m-hafnium oxide, complex formed by substitutional S on the O site and substitutional Nb on the Hf site, charge 0, spin 1/2, on the O site with 3 Hf at a mean 2.08 Å, about C1 symmetry, nucleus: S with 1 Nb at 2.31 Å and 2 Hf at 2.38 to 2.53 Å, part of the defect, 2.31 Å from the atom with the most spin / DFT-HSE06 / atomic spin population (Voronoi partitioning): 0.026 electrons / site-projected net spin of s character (PAW sphere): -0.001 electrons / l = 1 component of the spin population in the atom's PAW sphere: -0.005 electrons / d contribution to the site's PAW-sphere spin magnetisation: 0.008 electrons
4H-silicon carbide, complex formed by substitutional Ga on the Si site and substitutional F on the C site, global-minimum configuration found for each charge state / DFT-r2SCAN (remark: not checked against measurements) / charge-state +2 relaxation volume, Fermi level pinned to the valence band edge: 7.4 Å³ / relaxation volume in charge state +2 with the Fermi level at the conduction band minimum: 8.1 Å³ / rate of change of the formation energy with equibiaxial tensile strain in (001), charge +2, Fermi level at the top of the valence band: -234 meV/% / strain derivative of the defect formation energy for uniaxial stress along [100] (tensile strain positive), charge state +2, EF at the VBM, minimum over defect orientations: -96 meV/% / upper limit over orientations of the formation energy vs. tensile strain slope, uniaxial stress along [100], charge +2, Fermi energy at the valence band edge: -92 meV/%